First-principles data

Compound	Symmetry	Case	Theory	Remark	Result
Cu9O2(PO4)4(OH)2	P-1	(001) surface, ending in O (out of CuO) over CuO, P (out of OP), half a plane of O, half a plane of O, O (out of OP), H, Cu, Cu (out of CuO) and O	DFT-r2SCAN	-	sphere-integrated magnetic moment of the topmost copper atoms 0.58 μB
fresnoite-type V3Rb2O8(100) slab	-	O termination above Rb	r2SCAN+U	-	sphere-integrated magnetic moment of the topmost vanadium atoms 0.01 μB
ScFe4Si2	Pnnm	(100) surface, ending in half a plane of Sc over Fe	DFT-r2SCAN	-	sphere-integrated magnetic moment of the topmost iron atoms 2.74 μB
Mn4CrV3(110) slab	P4/mmm	Mn4CrV3 termination above Mn4CrV3	DFT-r2SCAN	-	sphere-integrated magnetic moment of the topmost vanadium atoms 2.34 μB; sphere-integrated magnetic moment of the topmost chromium atoms 3.44 μB; sphere-integrated magnetic moment of the topmost manganese atoms 3.49 μB
CuMn(PO4)2	P21/m	(011) surface, ending in O over Cu and O	DFT-r2SCAN	-	sphere-integrated magnetic moment of the topmost copper atoms 0.63 μB; sphere-integrated magnetic moment of the topmost manganese atoms 2.57 μB
Mn5O8(100) slab	C2/m	Mn termination above 4 O	r2SCAN+U	-	sphere-integrated magnetic moment of the topmost manganese atoms 3.81 μB
BiI3-type iron(III) chloride(10-14) slab	-	FeCl2 termination above Cl	r2SCAN+U+rVV10	-	sphere-integrated magnetic moment of the topmost iron atoms 3.85 μB
La2In	P-6m2	(11-20) surface, ending in La2In over La2In	DFT-r2SCAN	-	sphere-integrated magnetic moment of the topmost lanthanum atoms 0.16 μB
Sr2PdIrO6	C2/m	(31-1) surface, ending in O over O, O and Sr2PdIr	DFT-r2SCAN	-	sphere-integrated magnetic moment of the topmost oxygen atoms 0.11 μB; sphere-integrated magnetic moment of the topmost iridium atoms 0.89 μB
Bi2MnEr6(10-10) slab	P-62m	Er termination above Bi	r2SCAN+rVV10	4f moments left out	sphere-integrated magnetic moment of the topmost erbium atoms 0.15 μB; sphere-integrated magnetic moment of the topmost manganese atoms 3.52 μB
Co2K3F7(010) slab	C2	Co2K3F7 termination above Co2K3F7	r2SCAN+U	-	sphere-integrated magnetic moment of the topmost cobalt atoms 2.58 μB
pseudobrookite iron(III) titanate(100) slab	-	Fe2TiO5 termination above Fe2TiO5	r2SCAN+U	-	sphere-integrated magnetic moment of the topmost iron atoms 3.82 μB
GaAuTi6(111) slab	Pm-3	a half layer of Au termination above 3 Ti	DFT-r2SCAN	-	sphere-integrated magnetic moment of the topmost titanium atoms 1.09 μB
Mn2Ba2As2O(111) slab	C2/m	Mn termination above Ba	DFT-r2SCAN	-	sphere-integrated magnetic moment of the topmost manganese atoms 3.62 μB
SnFeZnO4(101) slab	Imma	a half layer of Fe termination above Zn	DFT-r2SCAN	-	sphere-integrated magnetic moment of the topmost iron atoms 3.10 μB
CrVMoO7	P-1	(010) surface, ending in O over CrO2	r2SCAN+U	-	sphere-integrated magnetic moment of the topmost chromium atoms 2.26 μB